According to DFT-PBEsol, V_Ir[0] in CrFe4Ir (F-43m, no. 216) (relative to the pure elements, supercell of 24 atoms) (remark: doubtful) has an E_f of 3.68 eV.

At the DFT-PBEsol level, B_i[0] in Mg3Ni4P4 (C2/m, no. 12) (relative to the pure elements, supercell of 33 atoms) shows an E_f of 1.58 eV.

At the DFT-r2SCAN level, a neutral La-on-Ga antisite (site 3 of 3) in La2Pd3Ga4Sn (P-4m2) (30-atom cell, from the pure elements) shows an E_f of 1.55 eV.

At the DFT-PBEsol level, V_In[0] (site 6 of 6) in In9Ga2Sn (Pmmm, no. 47) (relative to the pure elements, supercell of 24 atoms) shows an E_f of 0.29 eV.

At the DFT-r2SCAN level, V_O[0] (site 3 of 3) in Sr3La4O9 (R3, no. 146) (relative to the pure elements, supercell of 32 atoms) shows an E_f of 6.48 eV.

According to DFT-r2SCAN, V_Pd[0] in KPdH (Cmcm, no. 63) (relative to the pure elements, supercell of 36 atoms) has an E_f of 0.43 eV.

According to DFT-HSE06, a neutral O interstitial in ScPd14Ag (P4/mmm) (32-atom cell, from the pure elements) (remark: doubtful: it includes the strain energy of another functional's geometry) has an E_f of 0.13 eV.

At the DFT-PBEsol level, a neutral Au interstitial in Ba2NiAuAs2 (P-6m2) (24-atom cell, from the pure elements) (remark: doubtful: two programs disagree under PBEsol) shows an E_f of 0.06 eV.